crystal & case & theory & remark & lg(k$_{rev}$/s⁻¹), T = 400 °C \\
\hline
clean (110) facet of W & reaction [C5H7O2]* + MoOCl4 → Cl* + [C5H7O2]MoOCl3* at a full inhibitor layer of acetylacetone (enol) (bound by Hacac → C5H7O2* + ½ H2; 2.7 per nm²), 1.48 nm² cell, gas at 10 Pa & transition-state theory on rev-vdW-DF2//r2SCAN+rVV10 & not checked against measurements; each molecule is taken to wait as the bound ion; from a constrained structure, not a true saddle; other bonds change too; the top may be a constrained point on the way into the layer; with estimated vibrations & 10.0 \\